DFT results

Pd3CaSb [Imma] by r2SCAN → states at the Fermi level per eV per atom of its element (Ca 3d) 0.14, states at the Fermi level per eV per atom of its element (Pd 4d) 0.16, states at the Fermi level per eV per atom of its element (Sb 5s) 0.042, states at the Fermi level per eV per atom of its element (Sb 5p) 0.31